Computed values

monoclinic Cs3MoO4 (P2_1/m, no. 11) by r²SCAN+U => highest magnetic moment on any atom 0.41 Bohr magnetons, saturation magnetic polarisation Js 0.00 T, ferromagnetic stabilization energy relative to the lowest competing magnetic order -1 meV per magnetic atom
tetragonal CuAg2Zn3 (P4/mmm, no. 123) by PBEsol => B0 121 GPa
FeVO3 (R-3) by r²SCAN+U => elastic shear modulus 91 GPa, elastic modulus 240 GPa
defect chalcopyrite zinc gallium telluride by r²SCAN+rVV10 => formation energy per atom -0.45 eV per atom